Calculated properties

Li₂TlRhO₄ (P2/m, No. 10); SevenNet-0 (machine-learned potential); formation energy -1.17 eV atom⁻¹
LuScInF7 (Amm2); r2SCAN+rVV10; formation energy -3.82 eV atom⁻¹